hybrid DFT (HSE06) gives TiSnPtSe6 [P312] a computed band gap of 0.82 eV.
hybrid DFT (HSE06) predicts that a (100) slab of tetragonal Nb5W2 [I4/mmm, no. 139] (8.0 Å thick layer) has a computed band gap of 0.00 eV.
HISS gives the (11-20) surface of InGaAl3Sb5 [R3m] (4.4 Å film) a computed band gap of 2.10 eV.
hybrid DFT (HSE06) gives the (110) surface of Sc3Te2Se2 [C2/m] (7.4 Å film) a computed band gap of 0.00 eV.